First-principles data

Formula & Space group & System & Theory & Remark & Result \\
\hline
C1 N1 Nb2 & R-3m, rhombohedral & - & r2SCAN meta-GGA & - & volume per atom 11.1 Å3/atom \\
AsTe & Fm-3m & +0.8% uniaxial strain along [111] & DFT (PBE) & doubtful & DOS within ~0.2 eV of E$_F$ 0.570 states/eV per atom; average band velocity magnitude at E$_F$ 14.30 10⁵ m/s \\
2H-GaSb & - & - & SevenNet-0 (machine-learned potential) & - & lowest optical-branch frequency at the BZ center (negative for an imaginary mode) 47.08 1/cm \\
In3 S1 Se2 & Cm, monoclinic & - & PBE0@PBE & - & computed VBM–CBM gap 1.59 eV \\
O6 Pb2 Sn1 Ti1 & P4mm, tetragonal & - & WC & - & effective mass of electrons 0.76 m_0 \\
KNbO2S & P4mm & - & rSCAN & doubtful & hole effective mass (harmonic mean over directions) 1.357 m_0 \\
Cd1 Mg1 S1 Se1 & P3m1, trigonal & - & DFT (PBE) & without LO-TO splitting & ω$_{max}$(Γ) 321 1/cm \\
ordered AlP$_{0.5}$Sb$_{0.5}$ & R3m, rhombohedral & - & MACE-MPA-0 (machine-learned potential) & - & volume per atom 24.7 Å3/atom \\
Bi2RuFeO6 & R3 & +3.6% uniaxial strain along [0001] & PBE+U & - & DOS within ~0.2 eV of E$_F$ 0.445 states/eV per atom; spin polarization around the Fermi energy -77.33 %; largest local spin magnetic moment μ$_{spin}$ 4.076 μB \\
ordered Ge$_{0.75}$Sn$_{0.25}$ & P-3m1, trigonal & biaxially strained by +0.8% in the (0001) plane & GFN1-xTB (tight binding) & - & total energy per atom referenced to zero strain 0.958 meV atom⁻¹; direction-averaged in-plane stress σ$_{ip}$ (positive for tension) 0.760 GPa \\
Mg3 Se1 Te2 & P-3m1, trigonal & - & DFT (PBEsol) & - & effective mass of electrons 0.23 m_0 \\
Bi1 S1 Sb1 Te2 & R3m, rhombohedral & biaxially strained by +2% in the (0001) plane & PBE+D3(BJ) & - & unit cell dimension a 4.281 Å; c-axis lattice parameter 28.26 Å; crystal density 6.865 g/cm³; average distance from each atom to its closest neighbor 2.945 Å; d$_{min}$(Bi–first shell) 3.041 Å; largest Bi–ligand distance in the first coordination shell 3.291 Å \\
A15 V$_3$Si & - & (001)-plane biaxial strain: +2%, cell clamped out of plane & DFT (PBE) & - & DOS within ~0.2 eV of E$_F$ 1.497 states/eV per atom; total energy per atom referenced to zero strain 11.85 meV atom⁻¹; direction-averaged in-plane stress σ$_{ip}$ (positive for tension) 7.694 GPa \\
Mo1 Se1 Te1 & P-6m2, hexagonal & biaxially strained by +2% in the (0001) plane & rev-vdW-DF2 & - & unit cell dimension a 3.484 Å; c-axis lattice parameter 13.41 Å; crystal density 7.130 g/cm³; average distance from each atom to its closest neighbor 2.652 Å; d$_{min}$(Te–first shell) 2.722 Å; largest Te–ligand distance in the first coordination shell 2.722 Å \\
ordered W$_{0.25}$Mo$_{0.75}$N & P-3m1, trigonal & - & DFT (PBE) & - & DOS within ~0.2 eV of E$_F$ 0.430 states/eV per atom \\
Ir1 O5 W1 & Amm2, orthorhombic & +1% strain applied along the [010] axis & DFT (PBEsol) & - & volume per atom 13.0 Å3/atom \\
Fe1 O6 Sr2 Zr1 & Fm-3m, cubic & - & AM05 & - & total magnetic moment per atom 0.20 μB per atom \\
Cs1 F6 Na2 Sc1 & I4/m, tetragonal & - & r2SCAN meta-GGA & - & crystal density 3.038 g/cm³; average distance from each atom to its closest neighbor 2.200 Å; unit cell dimension a 6.319 Å; c-axis lattice parameter 9.250 Å; mean Na-site bond distance (CN = 4) 2.649 Å \\
Nb1 Se8 Sn3 & P-6m2, hexagonal & +2.4% strain along [11-20], no Poisson relaxation & PBE+D3(BJ) & - & DOS within ~0.4 eV of E$_F$ 0.468 states/eV per atom; total energy per atom referenced to zero strain 0.239 meV atom⁻¹; σ$_{uniaxial}$ (tensile > 0) 0.894 GPa \\
Ni3 Pd1 & Fm-3m, cubic & under 3 GPa & DFT (PBE) & - & volume per atom 12.0 Å3/atom \\
CdSnSeTe & P-6m2 & - & r2SCAN+D3(BJ) & - & volume per atom 36.2 Å3/atom \\
TiZrS3O & Amm2 & on the lattice of HfZrS3O & DFT (PBE) & - & average distance from each atom to its closest neighbor 2.307 Å; mean Ti-site bond distance (CN = 2) 2.096 Å \\
O6 Si2 Ti1 & C2, monoclinic & biaxially strained by +1.5% in the (001) plane & DFT (PBE) & - & lowest optical-branch frequency at the BZ center (negative for an imaginary mode) 69.61 1/cm \\
As2 In4 N1 P1 & Cm, monoclinic & biaxially strained by +2% in the (001) plane & DFT (PBE) & - & computed VBM–CBM gap 0.00 eV \\
Al3 C3 Lu1 & P6$_3$/mmc, hexagonal & - & r2SCAN meta-GGA & - & volume per atom 12.1 Å3/atom \\
Cl6 Cs1 Ge2 Rb1 & Pm, monoclinic & +1.6% strain applied along the [100] axis & SevenNet-0 (machine-learned potential) & - & volume per atom 35.8 Å3/atom \\
ordered Mg$_{0.75}$Zn$_{0.25}$O & C2/m, monoclinic & biaxially strained by -1.2% in the (001) plane & vdW-DF-C09 & - & total energy per atom referenced to zero strain 3.336 meV atom⁻¹; direction-averaged in-plane stress σ$_{ip}$ (positive for tension) -4.655 GPa \\
Nb1 S4 W1 & - & 2D sheet & DFT (PBEsol) & - & DOS within ~0.2 eV of E$_F$ 0.454 states/eV per atom \\
Ag1 Cr1 S1 Se1 & R3m, rhombohedral & under 3 GPa & DFT (PBE) & - & volume per atom 19.2 Å3/atom \\
CdI2-type HfS$_2$ & - & under +2.25% shear between [1-100] and [0001] & LAK & - & hole effective mass (harmonic mean over directions) 0.674 m_0 \\
CuGaPCl & R3m & +4.5% uniaxial strain along [0001], other dimensions held & DFT (PBE) & - & total energy per atom referenced to zero strain 11.30 meV atom⁻¹; σ$_{uniaxial}$ (tensile > 0) 3.862 GPa \\
ZrTiCu2 & P4mm & - & EAM (force field) & - & Voigt–Reuss–Hill shear modulus 40.37 GPa; aggregate Young's modulus Y (VRH) 108.8 GPa; elastic constant C$_{11}$ 201.5 GPa; elastic constant C$_{12}$ 44.94 GPa; elastic constant C$_{13}$ 107.8 GPa; elastic constant C$_{33}$ 145.3 GPa \\